DFT results

NiMnScP₂ in #119
functional: DFT-r2SCAN
reflectivity for light of wavelength 450 nm: 45 %
reflectivity for light of wavelength 550 nm: 51 %
reflectivity for light of wavelength 633 nm: 57 %
reflectivity for light of wavelength 650 nm: 58 %

Fe₃Ge in #225
functional: DFT-r2SCAN
remark: elastically unstable
theoretical density: 8.38 g/cm³